Calculated properties

orthorhombic Ta$_4$Ga$_2$C (100) surface (Pbam, orthorhombic), 3.6 Å film / GAM (remark: doubtful: it includes the strain energy of another functional's geometry) / γ$_{surf}$: 2.65 J/m2
rhombohedral MoS$_2$, arsenic on the molybdenum site, 1 in 16 / MS1 (remark: doubtful: it includes the strain energy of another functional's geometry) / substitution energy E$_{sub}$: 5.39 eV
tetragonal SrGaSi (I4$_1$md, tetragonal), neutral missing strontium atom, 30-atom cell, from the pure elements / AM05 (remark: doubtful: it includes the strain energy of another functional's geometry) / formation energy: 3.35 eV
tetragonal Ru$_2$Ni$_2$Cu (110) surface (I4/mmm, tetragonal), 3.7 Å film / HSE06 (remark: doubtful: it includes the strain energy of another functional's geometry) / γ$_{surf}$: 2.41 J/m2
monoclinic SrY$_2$Te$_4$ (P2/m, monoclinic), neutral missing yttrium atom (site 1 of 2), 28-atom cell, from the pure elements / r²SCAN / formation energy: 6.70 eV
orthorhombic Zr$_5$C$_4$N (Immm, orthorhombic), neutral missing carbon atom (site 2 of 2), 30-atom cell / r2SCAN+SOC / DOS near E$_F$ (about ±0.4 eV): 0.198 states/eV per atom
YbSb2O4Br (P4/mmm) / rSCAN / DOS near E$_F$ (about ±0.4 eV): 0.267 states/eV per atom
rhombohedral Fe$_3$Ga$_2$ (R$\bar{3}$m, rhombohedral) / r²SCAN / formation enthalpy: -0.06 eV atom⁻¹
monoclinic InGa$_2$Te$_3$ (C2/m, monoclinic), ultrathin sheet, 1 layer / rev-vdW-DF2 / IP: 5.20 eV
tetragonal CaRuRhC$_2$ (100) surface (I$\bar{4}$m2, tetragonal), 11.1 Å film / SOGGA / E$_{vac}$ − E$_F$: 4.67 eV
tetragonal Rh$_4$Pt$_5$Zn (101) surface (P4/mmm, tetragonal), 10.8 Å film / HSE06 / computed E$_{gap}$: 0.00 eV
ScZr$_4$N$_5$, (110)-oriented slab, about 10 Å thick ({210} on the underlying cubic axes) / rev-vdW-DF2 / DOS near E$_F$ (about ±0.2 eV): 0.351 states/eV per atom
monoclinic GeBiTe$_3$ (P2$_1$/m, monoclinic), ultrathin sheet, 1 layer / rVV10 / E$_{vac}$ − E$_F$: 5.20 eV
hexagonal ScNi$_2$Sb (P6$_3$/mmc, hexagonal) / EV93 (remark: doubtful: the average over energy may be far from the value at the Fermi level itself, and can even change the other way) / DOS near E$_F$ (about ±0.2 eV): 0.665 states/eV per atom
orthorhombic Sn$_2$Ge$_3$Si$_3$ (Amm2, orthorhombic), aluminum on the tin site, 1 in 8 / optB88-vdW / computed energy gap between occupied and unoccupied states: 0.000 eV
orthorhombic BaMgSi (Pnma, orthorhombic) / r2SCAN-L / computed largest spacing between adjacent energy levels near the Fermi level: 0.261 eV / computed energy gap between occupied and unoccupied states: 0.261 eV
BaSrPdAl (R3m), (11-20) surface, 4.4 Å film / v2-sregTM / computed E$_{gap}$: 0.00 eV
monoclinic Zn$_4$Si$_3$GeAs$_8$ (C2, monoclinic) / SevenNet-l3i5 (machine-learned potential) / B$_0$: 59 GPa
monoclinic ScSbS$_3$ (P2$_1$/m, monoclinic) / rVV10 / volume per atom: 23.8 Å³/atom
orthorhombic Sc$_2$SiS (Cmcm, orthorhombic), arsenic on the silicon site, 1 in 8 / MS-B86bl / DOS near E$_F$ (about ±0.4 eV): 0.471 states/eV per atom
MgLaRu (P-62m), (10-10) surface, 6.3 Å film / PBEsol / DOS near E$_F$ (about ±0.2 eV): 0.634 states/eV per atom
HfS3 (P21/m), Zn substituting for Hf, 1 in 12 / HSE06+D3(BJ) / computed largest spacing between adjacent energy levels near the Fermi level: 1.162 eV / computed energy gap between occupied and unoccupied states: 0.454 eV [measured: undoped HfS3 (ZrSe3 type, P21/m): optical gap 2.8 eV (optical absorption)]
monoclinic Sc$_6$SiAs$_2$Se$_3$ (C2/m, monoclinic), neutral missing selenium atom (site 1 of 2), 36-atom cell / r²SCAN / DOS near E$_F$ (about ±0.4 eV): 0.353 states/eV per atom
rhombohedral CuGePS (R3m, rhombohedral) / N12 / DOS near E$_F$ (about ±0.4 eV): 0.097 states/eV per atom
Heusler ScPd$_2$Al (110) surface (Fm$\bar{3}$m, cubic), 4.5 Å film / HSE06 (remark: doubtful: it includes the strain energy of another functional's geometry) / γ$_{surf}$: 1.27 J/m2
hexagonal InAl$_2$P$_2$As (10$\bar{1}$0) surface (P6$_3$mc, hexagonal), 6.9 Å film / HSE06 / mean NN distance: 2.392 angstrom / film thickness t from the outermost nuclear positions: 5.512 angstrom / shortest interatomic distance d$_{min}$: 2.259 angstrom
tetragonal Cs$_3$KIn$_6$ (I$\bar{4}$m2, tetragonal) / PBEsol (remark: doubtful: the gap is so narrow that the bands may be crossed or inverted) / computed E$_{gap}$: 0.02 eV
La2IrAgZn (P-1), neutral Ag-on-Ir antisite, 30-atom cell, from the pure elements / PBEsol / formation energy: 1.02 eV
Mg$_4$In$_3$Ga$_2$, (110)-oriented slab, about 8 Å thick (on the ordered crystal's own axes), with Al for the outermost In / r²SCAN / computed E$_{gap}$: 0.00 eV
Ag$_3$Cu, (110)-oriented slab, about 8 Å thick ({100} on the underlying cubic axes), with Cd for the outermost Ag / N12 (remark: doubtful) / E$_{vac}$ − E$_F$: 3.78 eV
monoclinic FeBi$_2$SnO$_6$ (010) surface (P2$_1$/c, monoclinic), 9.0 Å film / r2SCAN+rVV10 / total magnetic moment per atom: 0.40 μB/atom
tetragonal FrCuF$_3$ (100) surface (I4/mcm, tetragonal), 13.3 Å film / r²SCAN / mean NN distance: 2.100 angstrom / film thickness t from the outermost nuclear positions: 12.15 angstrom / shortest interatomic distance d$_{min}$: 1.813 angstrom